DFT results

- hexagonal Ti<sub>3</sub>Sn, Ge<sub>Sn</sub>, 1-in-6 replacement: HSE12s density of states within about 0.4 eV of the Fermi level 0.787 states/eV per atom
- tetragonal CaYPt<sub>2</sub> [P4/mmm, tetragonal], Vac<sub>Pt</sub><sup>×</sup>, 32-site supercell: BEEF-vdW density of states within about 0.4 eV of the Fermi level 0.457 states/eV per atom